PBE predicts that AgInSeS (I212121) has an AgInSe2–AgInS2 mixing energy (I-42d endmembers as reference) of 3.984 meV/atom.